First-principles data

| compound | symmetry | system | functional | ΔE_ads of undissociated H2 at the r²SCAN level [eV] |
|---|---|---|---|---|
| NaZr3Se6 | #162 | (0001) face | r²SCAN | -0.08 |